[r²SCAN+rVV10] bare anatase TiO2(101), F atom (bonded to Si; one of 2 alike) of intact adsorbed SiF4, coverage 0.86 per nm² (remark: at best metastable, as a reacted form is lower): bond distance R(F–Si) = 1.57 Å, height z (z = 0 at the top heavy atom of the adsorbate-free surface) = 2.3 Å
[PBEsol at r²SCAN's lattice] zinc-blende SiGe, P_{Si}–F_{i} complex, ordered alloy host, Cs-symmetric defect with charge 0: F-Si bond distance at the defect in the 64-site cell with one k-point = 1.843 Å, average P–Ge bond length (4 bonds of the defect P, 64-site supercell, single k-point) = 2.426 Å
[r²SCAN] HfSiO4 (space group I41/amd), F on O's site next to Y on Hf's site, charge 0, Cs symmetry: F-Si bond distance at the defect site = 1.653 Å, net integrated spin magnetization = 0 μB